a-InGaZnO4 model prepared by cooling at 270 K/ps, O atom (bonded to 2 In and 1 Ga; to 3 In and 1 Ga without the defect; 3.08 Å from the defect) at an O vacancy (charge +2; the missing O was bonded to 2 In and 1 Ga; nearest metals Ga at 2.1 Å, In at 2.4 Å, In at 2.8 Å, Ga at 3.5 Å and In at 3.8 Å)
functional: LAK on r2SCAN geometries
remark: such values missed their lab check; a learned potential made the glass; includes a lasting rearrangement of the glass
¹⁷O quadrupolar coupling constant C_Q: 3.36 MHz

hydroxylated monoclinic HfO2(-111), with 2.3 terminal OH and 2.3 bridging OH per nm², C atom (in C2H7N, which has no bond to the surface; bonded to 3 H and N; one of 2 alike) of reacted Zr(NMe2)4 (split into C6H18N3Zr (on Hf and O) and C2H7N (with H from the slab, with no bond to the surface)), coverage 0.76 per nm²
functional: PBEsol ΔSCF on r2SCAN+rVV10 geometries
remark: its lab check passed, but had no case like this; other products may be lower
EB(C 1s) (adsorbate-free surface E_vac = 0, calibrated to one experimental line): 290.69 eV

β-Si3N4, Si_i, charge +3, spin 1/2, about Cs symmetry, nucleus: N with 3 Si at 1.76 to 1.80 Å, 2.29 Å from the atom with the most spin
functional: DD-PBE0 on HSE06 geometries
¹⁴N isotropic hyperfine coupling constant: 19.9 MHz
¹⁴N anisotropic hyperfine constant b (A∥ = a + 2b): 6.71 MHz
net unpaired spin inside the atomic Voronoi polyhedron: 0.125 electrons

three-reactant thermal ALD of rhodium on the Rh(111) facet, with a RhCl3 dose, then an O2 dose, then a NH3 dose, doses: 10 Pa for 2 s then 100 Pa for 10 s then 100 Pa for 10 s, with 5 s purges
functional: a mean-field microkinetic model on RPBE//rev-vdW-DF2 (worse than guessing on published processes)
remark: this model missed its lab check; no growth of Rh; that may be false, as this functional puts deposition too far uphill
net Rh atom uptake per ALD cycle at 100 °C: 0.00 atoms/nm²

NH2NH adsorbed on the Mo(110) surface at an ethylbenzene precoverage of 1.1 nm⁻², 1.75 nm² cell, PhEt: ethylbenzene
functional: rev-vdW-DF2
remark: this method missed its lab check on clean surfaces
E_form using NH3 gas and H2 gas as references: -0.25 eV

a-SiO2 with CH3 bonded to surface Si at 4.1 groups/nm², O atom (in a molecule with no bond to the surface; bonded to C and Si; one of 3 alike) of intact adsorbed SiPh(OMe)3, surface coverage 0.69 nm⁻²
functional: PBEsol ΔSCF on r2SCAN+rVV10 geometries
remark: not checked against measurements; one small patch, and a learned potential made the glass
core-level O 1s binding-energy shift (relative to O bonded to C and Si in gaseous SiPh(OMe)3): -0.83 eV

ZrSi2 (Cmcm), V_Si, Si 4c site with nearest-neighbor Si at 2.60 Å
functional: r2SCAN + dilute-defect thermodynamics
remark: not checked against measurements
effective energy of formation of the defect at low temperature, stoichiometric crystal: 1.51 eV

isolated slab with 8 metal-atom layers built from bulk P21/c ZrO2 in the (110) orientation, bare slab, in-plane cell relaxed, areas from the unrelaxed cell
functional: r2SCAN+rVV10
remark: not checked against measurements
lower principal in-plane strain from the bulk's lattice (positive if tensile): -1.55 %
higher principal in-plane strain from the bulk's lattice (positive if tensile): 1.85 %
energy gained by relaxing the in-plane lattice: 12.5 meV per cation

gas-phase dissociative electron attachment e⁻ + TeMe(SMe) → Te(SMe) + CH3⁻
functional: ωB97M-V//ωB97X-D3(BJ)
remark: not checked against measurements
thermochemical threshold at 0 K: 2.09 eV

amorphous In-Ga-Zn-O (In:Ga:Zn = 1:1:4), O atom (bonded to 3 Zn at 1.87 to 1.94 Å), quenched sample no. 2, free of defects
functional: r2SCAN with semicore states
remark: such values missed their lab check; a learned potential made the glass
¹⁷O quadrupolar coupling constant C_Q: 4.26 MHz

CNH2* → CNH* + H* on Al/Co-terminated CoAl(110)
functional: harmonic transition-state theory on r2SCAN+rVV10//rev-vdW-DF2
remark: the same calculation in rev-vdW-DF2 missed its lab check on barriers; the slab's lower magnetic state isn't used
log10 kf(200 °C) in s⁻¹: 0.0
log10 kf(300 °C) in s⁻¹: 2.3
log10 kf(400 °C) in s⁻¹: 3.9
log10 of the site-normalized backward rate constant in s⁻¹ at unit coverages, 300 °C: -0.5

Si-I, Mg_Si, charge -1, C3v but nearly Td symmetry, atom: the defect's Mg, with 4 Si as neighbours
functional: HSE06 at r2SCAN's lattice
Einstein frequency along the stiffest axis (all other atoms fixed, 64-site supercell, single k-point): 308 cm-1

solution-phase equilibrium C2H4NO2⁻ + [Cd(H2O)7]²⁺ ⇌ [Cd(C2H4NO2)(H2O)4]⁺ + 3 H2O (solvent: water), ligand, in any protonation state: glycinate
functional: DLPNO-CCSD(T)/CBS//B3LYP-D4 plus ωB97M-V/SMD solvation with no outer waters
remark: the same calculation in ωB97M-V/SMD missed its lab check; the method's mean absolute error on like measurements is 9.5 log units
log10 of the stability constant at 25 °C: 14.6

amorphous In-Ga oxide (In:Ga = 2:1), O atom (bonded to 4 In; 3.26 Å from the defect) (the lower in coupling of 2 such) at interstitial H (charge +1; as a hydroxyl; nearest metals In at 2.4 Å, In at 2.6 Å, In at 2.7 Å, In at 2.7 Å and Ga at 2.9 Å)
functional: LAK on r2SCAN geometries
remark: such values missed their lab check; a learned potential made the glass
¹⁷O quadrupolar coupling constant C_Q: -1.87 MHz

Al(CH3)Cl on the Al-terminated (001) surface of θ-phase CuAl2
functional: rev-vdW-DF2
total net Bader charge summed over the adsorbate atoms: 0.06 e
ΔΦ_ads at an area of 1.46 nm² per adsorbate: 0.19 eV
highest harmonic wavenumber of the adsorbate: 3012 cm-1

reaction Ru(CH3)Cp(CO)2(g) + 3 HCHO(g) → Ru(s) + 3 C2H2(g) + 5 CO(g) + 4 H2(g)
functional: CCSD(T) with measured sublimation enthalpies
ΔH_298K for the reaction: 6.89 eV